Computed values

[r²SCAN] ScIn3N4 in Cm, (11-1) surface: specific surface energy = 1.48 J m-2
[GGA-PBEsol] orthorhombic CuOTi3 in Cmcm: bulk modulus B_0 = 173 GPa
[HSE] tetragonal GeSe4Zn2 in I-4, neutral Se vacancy: vacancy-induced change in total magnetic moment = 0.00 μ_B
[rev-vdW-DF2] rhombohedral Bi2InTe4 in R-3m: net magnetization = 0.00 μB/atom
[DD-r2SCANH with spin-orbit coupling] orthorhombic O8SnTi3 in Cmmm: energy by which the lowest direct gap exceeds the band gap with the DD-r2SCANH functional = 0.00 eV
[r²SCAN] tetragonal B2V3 in P4/mbm, S interstitial: ΔM_tot of the cell on adding one S atom = 0.00 μ_B
[r²SCAN] Mg3TiO4 in Pm-3m, (100) surface: E_ad of Cl using r²SCAN = -3.01 eV
[r2SCAN+U] tetragonal Gd2Ni2O5 in P4/mmm, (103) facet (remark: perhaps lowered by a distortion): specific surface energy = 0.60 J m-2